Crystal  Symmetry  System  Functional  Remark  Result
Hf2ZrTiN4  I4/mmm, #139  Se atom occupying a N lattice site (SeN) (next to 2 Hf, 2 Ti and 2 Zr), 1 out of 16  DFT (PBEsol)  doubtful  substitution energy E_sub 4.47 eV
α-BiB3O6  -  neutral O vacancy (VO) (site 2 of 3), 30-atom supercell, referenced to the pure elements  SevenNet-l3i5 (machine-learned potential)  -  formation enthalpy 4.60 eV